Computed values

[DFT-HSE06] Ti2Nb3CN4 (space group P-6m2), neutral Ti vacancy, 40-atom cell, from the pure elements (remark: doubtful: it includes the strain energy of another functional's geometry): formation enthalpy = 3.74 eV
[optPBE-vdW] Ta2Pd9Ni (space group P4/mmm), neutral Ta-on-Ni antisite, 48-atom cell: density of states within about 0.4 eV of the Fermi energy = 0.745 states/eV per atom, spin polarization near the Fermi level = -23.47 %, total magnetization of the cell = 1.768 μ_B, largest single-site spin moment (m_max) = 0.553 μ_B
[DFT-r2SCAN] tantalum niobium tungsten carbide (TaNb3W2C3) (space group P3m1, No. 156), neutral W vacancy (site 2 of 2), 36-atom simulation cell: avg. 1NN radial relaxation around the defect (+ outward, − inward) = 0.030 Å, max. displacement of host atoms = 0.112 Å
[DFT-HSE06] CuAgAu2In2Al2Te8 (space group C2, No. 5): ΔH_f = -0.40 eV per atom
[r2SCAN+D3(BJ)] tetragonal yttrium niobate(0 0 1) slab (space group I41/a, No. 88), d_slab = 5.4 Å: E_surf = 1.16 J/m²
[DFT-PBEsol] TaMoCo5Al intermetallic (space group Amm2, No. 38), neutral Co-on-Mo antisite defect, 32-atom simulation cell: density of states within about 0.4 eV of the Fermi energy = 0.916 states/eV per atom, spin polarization near the Fermi level = -10.96 %, total magnetization of the cell = 4.219 μ_B, largest single-site spin moment (m_max) = 1.583 μ_B
[r2SCAN+D3(BJ)-ATM] Nb2Ir2In intermetallic (space group P4/mbm, No. 127), (1 0 0)-oriented surface, d_slab = 11.5 Å: computed bandgap energy = 0.00 eV
[DFT-HSE06] Sc5Fe intermetallic (space group C2/m, No. 12), (1 1 0)-oriented surface, d_slab = 12.2 Å: work function φ = 2.83 eV
[OFR2] Mg3Zn8Ga intermetallic (space group Cm, No. 8), neutral Zn vacancy (site 2 of 4), relative to the pure elements, supercell of 36 atoms (remark: doubtful: it includes the strain energy of another functional's geometry): formation enthalpy = 0.36 eV
[DFT-r2SCAN] Hf2Zr3Se4Te6 (space group Cm, No. 8) (remark: doubtful: it includes the strain energy of another functional's geometry): ΔH_f = -1.24 eV per atom
[HSE12] Nb4Mn4Ni4AlGa3 (space group P-43m, No. 215): density of states within about 0.4 eV of the Fermi energy = 0.457 states/eV per atom
[DFT-HSE06] In4Al2N3P3 (space group Cm), neutral In vacancy (next to 1 N and 3 P), 36-atom cell: density of states within about 0.4 eV of the Fermi energy = 0.078 states/eV per atom
[DFT-r2SCAN] Ti2Sn intermetallic (space group P63/mmc, No. 194), (10-10)-oriented surface, d_slab = 8.1 Å: work function φ = 4.24 eV
[DFT (LDA)] orthorhombic lanthanum cuprate, Mn at the Cu position, substitution level 1/4: density of states within about 0.4 eV of the Fermi energy = 0.126 states/eV per atom, spin polarization near the Fermi level = 20.85 %, total magnetization of the cell = 4.238 μ_B, largest single-site spin moment (m_max) = 3.814 μ_B
[DFT-r2SCAN] Zr5Ti3Cd4Au4 intermetallic (space group Pm, No. 6): volume per atom = 19.8 Å3/atom
[mBEEF] MoPt5 intermetallic (space group Cmmm, No. 65), (0 1 0)-oriented surface, d_slab = 5.9 Å: density of states within about 0.2 eV of the Fermi energy = 1.366 states/eV per atom